DFT results

We ran WC on BaLiAgGa (space group P2/m) (1 + 1 superlattice) and found that its electronic DOS in a window of about ±0.4 eV centered on the Fermi energy is 0.599 states/eV per atom.

When ScTaN2 (space group R3m) is calculated with DFT-LDA (remark: doubtful: it includes the strain energy of another functional's geometry), the formation energy is -1.98 eV per atom.

When a two-dimensional (2D) nanosheet of CdBr2 (cadmium bromide) (bilayer, parallel stacking, Br over Br) is calculated with rev-vdW-DF2, the conduction band minimum below the vacuum level is 4.39 eV.

When a two-dimensional (2D) nanosheet of NpO2F2 is calculated with HSE, the ionization potential (IP) is 9.63 eV.

When rhombohedral AuAgC2O6 (space group #148) (superlattice with 1/1 periodicity) is calculated with rSCAN (remark: doubtful: it includes the strain energy of another functional's geometry), the formation energy is -0.82 eV per atom.

We ran WC on rhombohedral InAgSeS (space group #160) (superlattice with 1/1 periodicity) and found that its GH is 25.29 GPa, its Young's modulus (Voigt–Reuss–Hill average) is 68.51 GPa, its highest Γ-point phonon frequency of the simulation cell is 224.8 1/cm, its Poisson's ratio (Voigt–Reuss–Hill average) is 0.354, its longitudinal sound speed in the polycrystalline material is 4.105 km/s and its polycrystalline transverse sound velocity is 1.949 km/s.

When L11 AgPt is calculated with vdW-DF3-opt1, the formation energy is -0.05 eV per atom.

When TaSi2 (space group I4/mmm) is calculated with GGA-PBEsol, the formation energy is -0.51 eV per atom. In experiments on TaSi2 (P6222), the formation enthalpy is -117 kJ/mol (298 K).

When tetragonal intermetallic LaCoIn2Bi (space group #123) is calculated with HSEsol, the bulk elastic modulus is 74 GPa.

When BaSb2 (space group P21/m) is calculated with HSE (remark: doubtful: it includes the strain energy of another functional's geometry), the formation energy is -0.84 eV per atom.

We ran GGA-PBEsol on monoclinic Au2MnRhS4 (gold manganese rhodium sulfide) (space group #3) (superlattice with 1/1 periodicity) and found that its calculated density is 8.146 g/cm3, its mean nearest-neighbour distance is 2.294 Å, its lattice constant a is 5.963 Å, its b is 3.402 Å, its lattice parameter c is 6.896 Å and its β (conventional cell) is 97.70 °.

When trigonal Bi2O3 (bismuth oxide) (space group #164) is calculated with BLYP, the formation energy is -1.21 eV per atom. As measured, Bi2O3 (P21/c) has a formation enthalpy of -1.2 eV/atom (298 K).